r²SCAN+rVV10 run on In2 S4 Zn1 (I-4, #82) finished: ΔHf = -0.81 eV per atom
DFT-r2SCAN run on Ac1 Cs2 H6 Na1 (Fm-3m, #225) finished: ΔHf = -0.30 eV per atom
r²SCAN+rVV10 run on Br2 Cd3 Te2 (P-4m2, #115), (001) surface finished: ionization potential = 6.55 eV
DFT-HSE06 run on Co1 Cr1 Mg1 O4 (P4_122, #91) finished: theoretical band-gap energy = 1.81 eV